Simulation summary

formula; space group; system; method; remark; result
GaNi2La(10-10) surface; P6_3/mmc; slab thickness = 7.2 Å; PBEsol+DMFT; -; "largest long-lived d-shell local moment in the paramagnetic state 0.074 μ_B; largest unscreened (instantaneous) d-shell local moment 1.003 μ_B; mass enhancement factor 1.221"
Sc3Pd2Cu; P4/mmm; -; PBEsol+DMFT; -; "largest long-lived d-shell local moment in the paramagnetic state 0.006 μ_B; largest unscreened (instantaneous) d-shell local moment 0.738 μ_B; mass enhancement factor 1.003"
SnFe8(001) surface; I4/mmm; slab thickness = 3.6 Å; PBEsol+DMFT; -; "largest long-lived d-shell local moment in the paramagnetic state 2.411 μ_B; largest unscreened (instantaneous) d-shell local moment 2.684 μ_B"
NiTa2O6; P42/mnm; Ag substituting for Ta, 12.5% Ag; PBEsol+DMFT; -; "largest long-lived d-shell local moment in the paramagnetic state 1.839 μ_B; largest unscreened (instantaneous) d-shell local moment 1.885 μ_B"
Ag2Ni3Co5; P3m1; -; PBEsol+DMFT; -; "largest long-lived d-shell local moment in the paramagnetic state 1.451 μ_B; largest unscreened (instantaneous) d-shell local moment 1.819 μ_B"
MnGe2Cl6; C2/m; -; PBEsol+DMFT; -; "largest long-lived d-shell local moment in the paramagnetic state 4.861 μ_B; largest unscreened (instantaneous) d-shell local moment 4.875 μ_B"
D019 MoCo3; P63/mmc; V substituting for Co, 1 in 18; PBEsol+DMFT; -; "largest long-lived d-shell local moment in the paramagnetic state 0.649 μ_B; largest unscreened (instantaneous) d-shell local moment 1.922 μ_B"
RuSc2LiO6; P2_1/c; neutral Ru-site vacancy, 40 atoms per supercell; PBEsol+DMFT; not the ground state; "largest long-lived d-shell local moment in the paramagnetic state 1.634 μ_B; largest unscreened (instantaneous) d-shell local moment 2.181 μ_B"
FeTiP(10-10) surface; P-62m; slab thickness = 15.3 Å; PBEsol+DMFT; -; "largest long-lived d-shell local moment in the paramagnetic state 1.641 μ_B; largest unscreened (instantaneous) d-shell local moment 2.228 μ_B"
Sn2Ni8Sb; Immm; -; PBEsol+DMFT; -; "largest long-lived d-shell local moment in the paramagnetic state 0.129 μ_B; largest unscreened (instantaneous) d-shell local moment 0.980 μ_B; mass enhancement factor 1.484"
VSiTe; P4/nmm; I dopant on a Te site, 1 in every 8 substituted; PBEsol+DMFT; -; "largest long-lived d-shell local moment in the paramagnetic state 0.455 μ_B; largest unscreened (instantaneous) d-shell local moment 1.952 μ_B"
Ni5Pd4; I4/mmm; neutral Ni-site vacancy (next to 8 Ni and 4 Pd), 27 atoms per supercell; PBEsol+DMFT; -; "largest long-lived d-shell local moment in the paramagnetic state 0.613 μ_B; largest unscreened (instantaneous) d-shell local moment 1.054 μ_B"